{"compound": "monoclinic HfO2", "space_group": "P21/c, no. 14", "system": "Au in an interstitial position, charge 0, spin 1/2, about C1 symmetry, nucleus: O with 4 Hf at 2.06 to 2.46 Å and 1 Au at 2.35 Å, 2.35 Å from the atom with the most spin", "method": "HSE06", "remark": "this charge is never the stable one", "¹⁷O A-tensor eigenvalue of smallest magnitude [MHz]": -50.8, "¹⁷O HFC principal value A_ii (second largest in magnitude) [MHz]": -51.0, "¹⁷O A-tensor eigenvalue of largest magnitude [MHz]": -87.7, "core correction A_1c to the ¹⁷O Fermi-contact hyperfine coupling [MHz]": 9.68}
{"compound": "alpha-quartz SiO2", "system": "defect pair of C on the O site and P on the Si site, charge +1, spin 1, about C1 symmetry, nucleus: O with 1 P at 1.53 Å and 1 Si at 1.66 Å, 2.64 Å from the atom with the most spin", "method": "HSE06", "¹⁷O A-tensor eigenvalue of smallest magnitude [MHz]": -5.16, "¹⁷O HFC principal value A_ii (second largest in magnitude) [MHz]": -6.52, "¹⁷O A-tensor eigenvalue of largest magnitude [MHz]": -13.4, "core correction A_1c to the ¹⁷O Fermi-contact hyperfine coupling [MHz]": 2.23}
{"compound": "α-Al2O3", "system": "N in an interstitial position, charge +2, spin 1/2, about C1 symmetry, nucleus: O with 1 N at 1.33 Å and 3 Al at 1.90 to 2.13 Å, 1.33 Å from the atom with the most spin", "method": "HSE06", "remark": "a lower, rearranged state exists", "¹⁷O A-tensor eigenvalue of smallest magnitude [MHz]": 9.96, "¹⁷O HFC principal value A_ii (second largest in magnitude) [MHz]": 12.2, "¹⁷O A-tensor eigenvalue of largest magnitude [MHz]": -51.5, "core correction A_1c to the ¹⁷O Fermi-contact hyperfine coupling [MHz]": 14.1}
{"compound": "β-Ga2O3", "space_group": "C2/m", "system": "interstitial O, charge +1, spin 1/2, about C1 symmetry, nucleus: O with 1 O at 1.31 Å and 1 Ga at 2.00 Å, part of the defect and with the most spin", "method": "HSE06", "¹⁷O A-tensor eigenvalue of smallest magnitude [MHz]": 43.2, "¹⁷O HFC principal value A_ii (second largest in magnitude) [MHz]": 46.7, "¹⁷O A-tensor eigenvalue of largest magnitude [MHz]": -231, "core correction A_1c to the ¹⁷O Fermi-contact hyperfine coupling [MHz]": 76.1}